DFT results

Calculations on P3221 SiO2(10-10) on Fdd2 PdF4(100) with r2SCAN+rVV10 with HSE06 band edges yield a hole barrier from SiO2 into PdF4 of -0.64 eV and an electron barrier from PdF4 into SiO2 of 4.27 eV. Calculations on P6222 NbSi2(0001) on Fm-3m GeTe(111) with r2SCAN+rVV10 (remark: this method failed a lab check: work of separation) yield an interface separation energy of 1.53 J m⁻². Calculations on a ZrS3/InSe heterobilayer with r2SCAN+rVV10 with HSE06 band edges (remark: this method failed a lab check: barrier for holes) yield a hole barrier from InSe into ZrS3 of 0.133 eV. With r2SCAN+rVV10 with HSE06 band edges, we obtain for a ZnSnSb2 (110) (I-42d)/GaSb (110) (F-43m) heterostructure (remark: not checked against measurements) a hole barrier from ZnSnSb2 into GaSb of 0.05 eV and an electron barrier from GaSb into ZnSnSb2 of -0.20 eV. Calculations on Ti (0001) deposited on RuO2 (100) (rutile structure) with r2SCAN+rVV10 (remark: this method failed its lab check) yield a work of interfacial separation per unit area of 6.76 J m⁻², a min(W_sep, 2γ_metal) of 4.81 J m⁻² and a contact angle of 0 degrees. Calculations on YCuO2 (10-10) (P6_3/mmc) on top of Gd3BiO3 (001) (C2/m) with r2SCAN+rVV10 yield an interface separation energy of 1.04 J m⁻², a shortest interatomic distance across the interface of 2.22 Å and an interface dipole Δ of 0.93 eV. Calculations on GaN with a Zr0.9La0.1O1.67N0.19 overlayer with r2SCAN with hybrid band edges (remark: a learned potential made the glass) yield a hole barrier from GaN into Zr0.9La0.1O1.67N0.19 of 0.504 eV. Calculations on WSi2N4 monolayer/Sb (0001) with r2SCAN+rVV10 with HSE06 band edges (remark: this method failed a lab check: a barrier's change between two contacts, against spectra) yield an electron Schottky barrier of 1.233 eV and a hole Schottky barrier of 1.461 eV. Calculations on HfGeO4 (001) (I4_1/a) on top of BAs (100) (F-43m) with r2SCAN+rVV10 yield an interface separation energy of 1.24 J m⁻², a shortest interatomic distance across the interface of 1.50 Å and an interface dipole Δ of -1.43 eV. Calculations on Ag (111) deposited on Pb-terminated PbTiO3 (100) (tetragonal perovskite structure) with r2SCAN+rVV10 with HSE06 band edges yield an electron Schottky barrier of 1.45 eV. With r2SCAN+rVV10 with HSE06 band edges, we obtain for Ag (001) deposited on SnO2-terminated BaSnO3 (001) (cubic perovskite structure) an electron Schottky barrier of 0.17 eV. Calculations on F-43m CdS(110) on P-4m2 AlGaAs2(100) [zincblende (110)] with r2SCAN+rVV10 (remark: not checked against measurements) yield a hole barrier from CdS into AlGaAs2 of -1.17 eV and an electron barrier from AlGaAs2 into CdS of -1.02 eV.